{"compound": "SnGeSb2Te3Se2", "space_group": "Cm", "method": "PBE", "average bond length from Te to its 4 closest atoms [Å]": 3.036, "average bond length from Se to its 4 closest atoms [Å]": 2.938}
{"compound": "Cd₆Te₅Se", "space_group": "Cm", "method": "PBEsol", "average bond length from Te to its 4 closest atoms [Å]": 2.806}